Simulation summary

InGaZnO4 in the amorphous phase, Zn atom (bonded to 4 O; 3.84 Å from the defect) at interstitial H (charge +1; as a hydroxyl; nearest metals Zn at 2.5 Å, Zn at 2.5 Å, In at 2.6 Å, Zn at 2.7 Å and Ga at 3.1 Å); HSE06 on r2SCAN geometries (remark: such values missed their lab check; a learned potential made the glass; includes a lasting rearrangement of the glass); quadrupole coupling C_Q of ⁶⁷Zn: 23.0 MHz